Computed values

BiBrMnSe$_{2}$, (001) slab, approx. thickness 13 Å, Sb instead of the outermost Bi; HSE12; largest spin moment on one atom 4.575 μB
CaYPd6 [P-6m2], neutral Ca interstitial, 24-atom cell; r²SCAN; density of states within about 0.4 eV of the Fermi level 0.362 states/eV per atom
NiO$_{6}$RuSr [P312], (11$\bar{2}$0) surface, 7.5 Å slab; PBEsol+DMFT; largest lasting moment of a d shell in the paramagnet 1.704 μB; largest instantaneous moment of a d shell 1.852 μB
SbZr [Cmcm], V$_\text{Zr}$[0] defect (10-fold site), supercell size: 36 atoms; r2SCAN+D3(BJ)-ATM; density of states within about 0.4 eV of the Fermi level 0.594 states/eV per atom
HfScTi$_{6}$ [Amm2]; r²SCAN; density 5.671 g/cm³; mean distance to the nearest neighbour 2.917 Å; lattice constant a 4.722 Å; lattice constant b 6.051 Å; lattice constant c 10.47 Å; mean distance from Ti to its 12 nearest neighbours 2.977 Å
AgNbRb$_{2}$S$_{4}$, (010) slab, approx. thickness 14 Å, Te instead of the outermost S; vdW-DF-cx; ionization potential 4.66 eV
MnSe$_{8}$Ta$_{3}$ [Imm2], Bi$_\text{Se}$ defect (site 4 of 4), 1 of 16 replaced; PBEsol (remark: not the ground state); density of states within about 0.4 eV of the Fermi level 0.523 states/eV per atom; spin polarisation near the Fermi level -7.83 %; net spin moment of the cell 5.561 μB; largest spin moment on one atom 3.225 μB
Nb$_{2}$Pd$_{9}$Y [P4/mmm], V$_\text{Nb}$[0] defect, supercell size: 24 atoms; r²SCAN; mean outward shift of the defect site's first shell of neighbours -0.008 Å; largest shift of a host atom 0.150 Å